First-principles data

With WC, we obtain for the monoclinic tantalum vanadium carbide TaV₅C₄(100) surface (space group C2/m, monoclinic) (slab thickness = 18.4 Å) a workfunction of 4.03 eV.